Computed values

S incorporated on the Se sublattice in Pd2Se3 [R-3c] (on 1 of 24 sublattice sites) was studied in DFT (PBEsol), where its density of electronic states g(E) within roughly 0.4 eV on either side of the Fermi level equals 0.518 states/eV per atom.